{"compound": "amorphous form of InGaZnO4", "system": "O atom (neighbours Ga at 1.89 Å (which has 4 O), Ga at 2.04 Å (5 O), Zn at 2.08 Å (4 O), Zn at 2.16 Å (4 O); 3.71 Å from the defect) at an O vacancy (charge +2; the missing O was bonded to 1 Ga and 2 Zn; nearest metals Zn at 2.3 Å, Zn at 3.0 Å, Ga at 3.4 Å, Zn at 3.5 Å and Ga at 3.6 Å)", "method": "r2SCAN with a full core hole", "remark": "such values missed their lab check; a learned potential made the glass; includes a lasting rearrangement of the glass", "shift of the onset of the O K-edge absorption (relative to the same atom without the defect) [eV]": 0.16, "shift of the centroid of the O K-edge absorption (relative to the same atom without the defect) [eV]": -0.04}